First-principles data

At the r²SCAN level, an O atom (of a hydroxyl; neighbours In at 2.08 Å (which has 5 O), In at 2.20 Å (6 O), In at 2.58 Å (7 O); H at 0.990 Å; 0.99 Å from the defect) at interstitial H (charge -1; as a hydroxyl; nearest metals In at 2.6 Å, In at 2.7 Å, In at 2.7 Å, In at 2.8 Å and In at 2.9 Å) in amorphous In-Ga-Zn-O (In:Ga:Zn = 10:1:1) (remark: such values missed their lab check; a learned potential made the glass; it may ionize in a larger cell; metals trap two of the electrons, and in HSE06 such forms are almost never as stable as charge +1) shows a ¹⁷O C_Q of -4.86 MHz and an electric field gradient asymmetry parameter of 0.69. According to HSE06 on r2SCAN geometries, an O atom (bonded to 2 In and 1 Ga; 3.06 Å from the defect) at an O vacancy holding two H (charge +2; as one H on metal and a hydroxyl; the missing O was bonded to 2 In and 1 Ga; nearest metals Ga at 1.8 Å, In at 2.2 Å, In at 2.4 Å, Ga at 3.4 Å and Zn at 3.5 Å) in amorphous In-Ga-Zn oxide (In:Ga:Zn = 3:1:2) (remark: such values missed their lab check; a learned potential made the glass) has a ¹⁷O C_Q of 5.45 MHz. According to r²SCAN, an O atom (neighbours Zn at 1.92 Å (which has 4 O), Zn at 1.94 Å (4 O), Ga at 1.95 Å (5 O), Zn at 2.05 Å (5 O); 2.42 Å from the defect) at interstitial H (charge -1; as H on metal; nearest metals Ga at 1.6 Å, Ga at 2.0 Å, Zn at 2.6 Å, Zn at 3.1 Å and In at 3.3 Å) in amorphous In-Ga-Zn-O (In:Ga:Zn = 2:1:3) (remark: such values missed their lab check; a learned potential made the glass; usually not the lowest form at this charge; the sign means little, as η is near 1) has a ¹⁷O C_Q of -2.61 MHz and an electric field gradient asymmetry parameter of 0.93. At the r2SCAN (VASP) level, Te substituting for Si at the I3-type (T2) stacking fault on the (0001) plane of hexagonal Si [P6₃/mmc] (charge state 0) shows a Bader charge on Te at the site closest to the fault plane of -0.5 e, a minimum Te–Si separation for the site nearest the fault plane of 2.650 Å, a Te off-site displacement (site nearest the fault plane) of 0.02 Å, a Bader charge on Te in the bulk-like region far from the fault of -0.5 e, a smallest tellurium–silicon separation well away from the fault of 2.640 Å and an off-center displacement of Te far from the fault of 0.05 Å.